Simulation summary

InTi2C (R3m), cell parameters taken from MgTi2C; HSE12; density of states within about 0.2 eV of the Fermi level: 0.227 states/eV per atom; mean Fermi velocity: 5.950 10⁵ m/s
CsKPdGe2 (P-6m2), +2% biaxial strain parallel to (10-10), zero out-of-plane strain; B3LYP (remark: without LO-TO splitting); highest zone-center phonon: 357 cm-1